Formula & Space group & Method & Result \\
\hline
tetragonal Ir1 Ni3 Si4 Y2 & No. 115 & r²SCAN & principal EFG component V$_{zz}$ at the Ir site -11.3 ×10²¹ V/m²; EFG asymmetry parameter η at the Ir site 0.00; modulus of the iridium nuclear quadrupole coupling e²Qq/h 223 MHz; max. NQR freq. (Ir) 112 MHz \\
cubic Au3 Sb4 Sc3 & No. 220 & r²SCAN & principal EFG component V$_{zz}$ at the Au site 2.08 ×10²¹ V/m²; EFG asymmetry parameter η at the Au site 0.00 \\
monoclinic Au1 Br2 I2 K1 & No. 14 & r2SCAN+rVV10 & principal EFG component V$_{zz}$ at the Au site 8.13 ×10²¹ V/m²; EFG asymmetry parameter η at the Au site 0.39 \\
tetragonal Ag1 Pt1 Sc2 & No. 123 & r²SCAN & principal EFG component V$_{zz}$ at the Pt site -4.75 ×10²¹ V/m²; EFG asymmetry parameter η at the Pt site 0.00 \\
SrAuAs2 & Cmcm & r²SCAN & principal EFG component V$_{zz}$ at the Au site -11.7 ×10²¹ V/m²; EFG asymmetry parameter η at the Au site 0.95 \\
hexagonal C3 Ir1 N3 Ra3 & No. 176 & r²SCAN & principal EFG component V$_{zz}$ at the C site -5.30 ×10²¹ V/m² \\
rhombohedral Ag1 Au6 & No. 148 & r²SCAN & principal EFG component V$_{zz}$ at the Au site 3.24 ×10²¹ V/m²; EFG asymmetry parameter η at the Au site 0.26; modulus of the gold nuclear quadrupole coupling e²Qq/h 42.9 MHz; max. NQR freq. (Au) 21.7 MHz \\
orthorhombic Au1 Ba1 Sn2 & No. 63 & r²SCAN & principal EFG component V$_{zz}$ at the Au site 3.67 ×10²¹ V/m²; EFG asymmetry parameter η at the Au site 0.96 \\
tetragonal Ga1 Ge2 Pt7 & No. 139 & r²SCAN & principal EFG component V$_{zz}$ at the Ge site 0.20 ×10²¹ V/m² \\
tetragonal Al1 Ir2 La1 Sc1 & No. 119 & r²SCAN & principal EFG component V$_{zz}$ at the Ir site 25.1 ×10²¹ V/m²; EFG asymmetry parameter η at the Ir site 0.99; modulus of the iridium nuclear quadrupole coupling e²Qq/h 496 MHz; max. NQR freq. (Ir) 286 MHz \\
orthorhombic Ge4 Ir2 La3 Pt2 & No. 71 & r²SCAN & principal EFG component V$_{zz}$ at the Ir site -2.69 ×10²¹ V/m²; EFG asymmetry parameter η at the Ir site 0.97; modulus of the iridium nuclear quadrupole coupling e²Qq/h 53.1 MHz; max. NQR freq. (Ir) 30.4 MHz; principal EFG component V$_{zz}$ at the Pt site 44.0 ×10²¹ V/m²; EFG asymmetry parameter η at the Pt site 0.28 \\
monoclinic Cs1 H6 Li1 Os1 & No. 8 & r²SCAN & principal EFG component V$_{zz}$ at the Os site 40.0 ×10²¹ V/m²; EFG asymmetry parameter η at the Os site 0.07; modulus of the osmium nuclear quadrupole coupling e²Qq/h 832 MHz; max. NQR freq. (Os) 417 MHz \\
tetragonal Ir1 Rh1 Si2 Sr1 & No. 119 & r²SCAN & principal EFG component V$_{zz}$ at the Ir site 2.50 ×10²¹ V/m²; EFG asymmetry parameter η at the Ir site 0.00; modulus of the iridium nuclear quadrupole coupling e²Qq/h 49.3 MHz; max. NQR freq. (Ir) 24.6 MHz \\
hexagonal Ge2 Ir1 Ti6 & No. 189 & r²SCAN & principal EFG component V$_{zz}$ at the Ir site 47.9 ×10²¹ V/m²; EFG asymmetry parameter η at the Ir site 0.00; modulus of the iridium nuclear quadrupole coupling e²Qq/h 945 MHz; max. NQR freq. (Ir) 472 MHz \\
tetragonal Au1 La1 Pt2 Si1 & No. 129 & r²SCAN & principal EFG component V$_{zz}$ at the Au site 5.45 ×10²¹ V/m²; EFG asymmetry parameter η at the Au site 0.00 \\
monoclinic Ba6 In1 Rh1 & No. 12 & r2SCAN+rVV10 & principal EFG component V$_{zz}$ at the Rh site -2.10 ×10²¹ V/m²; EFG asymmetry parameter η at the Rh site 0.65; principal EFG component V$_{zz}$ at the In site -13.9 ×10²¹ V/m²; EFG asymmetry parameter η at the In site 0.48; modulus of the indium nuclear quadrupole coupling e²Qq/h 259 MHz; max. NQR freq. (In) 42.3 MHz \\